4H-SiC, Er_Si, 4H, site Si_k, q = +1, 2S = 2
functional: r²SCAN
remark: rough, as its electronic state depends on the k-points
displacement of Er from the lattice site: 0.19 Å

AlGa3P4 [P-43m, cubic], K_Ga, atomically ordered alloy
functional: DD-RSH-CAM
remark: a further charge may be stable
highest stable charge: 1 e
lowest stable charge: -2 e

NO on EtCp-precovered Ir(111) (1.9 EtCp/nm²), 1.61 nm² surface supercell
functional: r²SCAN+rVV10//rev-vdW-DF2
remark: the same calculation in rev-vdW-DF2 missed its lab check on clean surfaces; the layer rearranges into a lower form than its reference; the clean surface's cell may differ in width
change in adsorption energy from the clean surface (positive if weaker): -0.09 eV

hydroxylated (-111) surface of monoclinic HfO2 (2.3 terminal OH/nm², 2.3 bridging OH/nm², 2.3 H2O/nm²), surface Hf atom (bonded to 6 O, and to F of the adsorbate; 2.0 Å below the adsorbate-free surface's top heavy atom; one of 2 alike) beside intact adsorbed MoF6, 0.76 nm⁻² coverage
functional: r²SCAN ΔSCF on r²SCAN+rVV10 geometries
remark: its lab check passed, but had no case like this; its calibration, in a metal, may not carry over; a bond of the surface opens; less sure for a transition metal in a compound
core-level Hf 4f7/2 binding energy (from the vacuum level of the adsorbate-free surface, calibrated to one measured line): 21.12 eV

out-diffusion of oxygen at the (110) face of tungsten, 6 O adatoms per cell (10.5 nm⁻²), the most weakly bound one resurfacing from its preferred site at most 2.15 Å deep to its preferred surface site while the rest remain adsorbed
functional: rev-vdW-DF2
remark: not checked against measurements; the saddle leads to a state with another adatom moved; not the effective barrier, as the route passes a lower minimum that would trap the atom
energy of the saddle point relative to the starting site (without zero-point energy): 0.05 eV

Ru(0001) surface with a monolayer of hydrogen adsorbed at fcc hollow sites, C atom (bonded to 2 H and 2 C) of intact adsorbed (3-aminopropyl)triethoxysilane, 0.63 nm⁻² coverage
functional: r²SCAN on r²SCAN+rVV10 geometries
remark: at best metastable, as a reacted form is lower; the hole is probably overscreened in this small cell
Bader charge of C (with the core hole, counting its charge): -1.03 e
adsorbate's gain of Bader electrons with the core hole (which overstates the charge transfer): 0.26

amorphous GaZnO_x (Ga/Zn = 1/1), O atom (bonded to 2 Ga and 1 Zn; 2.92 Å from the defect) at an O vacancy (charge +2; the missing O was bonded to 2 Ga and 1 Zn; nearest metals Ga at 2.0 Å, Ga at 2.4 Å, Zn at 2.7 Å, Ga at 3.5 Å and Ga at 3.7 Å)
functional: r²SCAN
remark: such values missed their lab check; a learned potential made the glass
quadrupole coupling C_Q of ¹⁷O: 4.81 MHz
field-gradient asymmetry η: 0.11

fluorinated α-Al2O3(0001) with 10.2 F/nm², reaction Al* + 3 F* + CH3OH(g) → Al vacancy + AlF2(OCH3)(g) + HF(g) at a top Al atom (originally bonded to 3 F and 3 O), on a reconstructed surface, cell area 1.37 nm²
functional: ωB97M-V//r²SCAN+rVV10
remark: r2SCAN+rVV10 missed its lab check on which materials etch; the surface has many rebuilt forms, and lower ones may exist
overall reaction energy per atom removed: 5.12 eV